Computed values

amorphous In-Ga-Zn oxide (In:Ga:Zn = 10:1:1), O atom (bonded to 3 In; to 4 In without the defect; 2.29 Å from the defect) at interstitial H (charge +1; as a hydroxyl; nearest metals In at 2.5 Å, In at 2.6 Å, In at 2.7 Å, In at 2.9 Å and In at 3.1 Å) / r2SCAN (remark: not checked against measurements; a learned potential made the glass; includes a lasting rearrangement of the glass; without the cell's charged background, about 0.2 eV higher per unit of positive charge; with the core hole its sign may differ) / initial-state O 1s core-level binding energy shift relative to the O average in the defect-free film: 0.08 eV / O 1s binding energy shift in the initial-state approximation, relative to the same atom without the defect: -0.41 eV